Calculated properties

compound  case  method  remark  core-level Hf 4f7/2 binding energy (from the vacuum level of the adsorbate-free surface, calibrated to one measured line) [eV]
(-111)-oriented monoclinic HfO2 with a hydroxylated surface holding 2.3 terminal OH, 2.3 bridged OH and 2.3 H2O per square nanometre  Hf atom (in C12H33HfN4; bonded to 4 N, and to 2 O of the surface) of reacted Hf(NEtMe)4 (turned into C12H33HfN4 (with H from the slab, on Hf and O)), adsorption density 0.76 nm⁻²  PBEsol ΔSCF on r²SCAN+rVV10 geometries  its lab check passed, but had no case like this; its calibration, in a metal, may not carry over; other products may be lower; less sure for a transition metal in a compound  20.35